Computed values

NiSbSe4 (#10) by PET-OMat-S (machine-learned potential) (remark: doubtful: it relaxed to a cell whose proportions differ from the given one's by over 8%) => volume 23.0 Å^3/atom
hexagonal YGaO3 (#185) by DFT-PBEsol => volume 12.2 Å^3/atom
CuAl4 (R-3m) by BLYP => volume 16.3 Å^3/atom
Y3InN4 (#166) by WC => volume 14.0 Å^3/atom